{"formula": "beta-Si3N4", "sg": "P63/m", "case": "hydrogen-oxygen pair (H_i–O_i), spin-polarized, total moment 1 μB at charge state -2 and 0 μB at charge state -3, not the lowest-energy structure but a metastable one at charge state -2", "xc": "HSE06 + one-dimensional multiphonon theory", "remark": "one charge is never the lowest (negative U); the pair isn't bound at some charges; the repulsion is overstated; such values missed their lab check badly, and real capture can be far faster", "σ_n (direct multiphonon, 300 K, q = -2) [cm²]": 1.5e-22, "σ_n (direct multiphonon, 150 K, q = -2) [cm²]": 2.5e-24, "σ_n (direct multiphonon, 450 K, q = -2) [cm²]": 1.7e-21, "electron capture coefficient C_n at 300 K by direct multiphonon capture, initial charge state -2 [cm³/s]": 2.1e-15, "activation energy of the electron capture cross-section near 300 K, charge state -2 [eV]": 0.15}
{"formula": "monoclinic HfO2", "sg": "P21/c", "case": "copper atom occupying a hafnium lattice site, net magnetization 1 μB (q = -2), 0 μB (q = -3)", "xc": "DD-r²SCAN + one-dimensional multiphonon theory with HSE06 coupling", "remark": "other routes probably dominate; such values missed their lab check badly, and real capture can be far faster", "σ_n (direct multiphonon, 300 K, q = -2) [cm²]": 2.2e-22}
{"formula": "monoclinic InGaZnO4 (indium gallium zinc oxide)", "sg": "P2/m", "case": "tin-vacancy pair (Sn_In–V_O), cation-ordered, In site with 6 O neighbours (mean 2.19 Å) and O site with 3 In + 1 Zn neighbours (mean 2.12 Å), moment 1 μB in charge state +2 and 0 μB in charge state +1", "xc": "r²SCAN + one-dimensional multiphonon theory with HSE06 coupling", "remark": "one charge is never the lowest (negative U); the pair isn't bound at some charges; from an extrapolated curve; such values missed their lab check badly, and real capture can be far faster", "direct nonradiative multiphonon hole capture cross section at T = 300 K, initial charge state +1 [cm²]": 2.7e-19}
{"formula": "GaN (gallium nitride)", "case": "osmium atom occupying a gallium lattice site, net magnetization 0 μB (q = +1), 1 μB (q = 0)", "xc": "r²SCAN + one-dimensional multiphonon theory with HSE06 coupling", "remark": "one charge would lose its carrier to a band; other routes probably dominate; such values missed their lab check badly, and real capture can be far faster", "σ_n (direct multiphonon, 300 K, q = +1) [cm²]": 3.2e-17}
{"formula": "Si", "case": "silver-hydrogen pair (Ag_Si–H_i), net magnetization 1 μB (q = -1), 0 μB (q = -2)", "xc": "r²SCAN + one-dimensional multiphonon theory with HSE06 coupling", "remark": "one charge would lose its carrier to a band; this level is far from its measurements; from an extrapolated curve; such values missed their lab check badly, and real capture can be far faster", "σ_n (direct multiphonon, 300 K, q = -1) [cm²]": 2.7e-21}
{"formula": "4H-SiC", "case": "boron-vacancy pair (B_Si–V_Si), Si(h)–Si(h) pair, M = 1 μB (q = 0), M = 0 μB (q = -1)", "xc": "HISS + one-dimensional multiphonon theory with HSE06 coupling", "remark": "the same atoms are lower as another defect; may be a broken-symmetry spin state; the spin is unsure; from an extrapolated curve; other routes probably dominate; such values missed their lab check badly, and real capture can be far faster", "σ_n (direct multiphonon, 300 K, q = 0) [cm²]": 5.4e-20}